Calculated properties

Calculations on SnCoLa3 (space group Pm-3m, #221) with DFT (PBEsol) yield a DOS near EF (about ±0.2 eV) of 0.764 states/eV per atom, a G_VRH of 27.04 GPa, an isotropic Young's modulus in the Voigt–Reuss–Hill (VRH) scheme of 69.63 GPa, an elastic modulus C11 of 80.83 GPa, an elastic modulus C12 of 41.52 GPa and an elastic modulus C44 of 33.48 GPa.